First-principles data

formula, space group, system, method, computed electronic band gap [eV]
Mg₅Pd₆Sn, "P2/m, no. 10", -, HSE, 0.0
La₃Ni₂Si₃, "Cmcm, no. 63", -, GGA-PBEsol, 0.0
Cs₃KAu₂P₂, "Pm, no. 6", -, r²SCAN, 1.0
Sr₃In₃Sn₂GeH₃, "R3, no. 146", -, GGA-PBEsol, 0.4
Sc2IrAl, P4/mmm, "(110) surface, 9.3 Å film", GGA-PBEsol, 0.0
MnCo5Ga6, Immm, "(001) surface, 18.0 Å film", GGA-PBEsol, 0.0
(1 1 0) Ni₅Cu surface, "P4/mmm, no. 123", 3.5-Å-thick slab, HSE, 0.0
AgBC₄P₄, "P4̄3m, no. 215", -, HSE, 4.1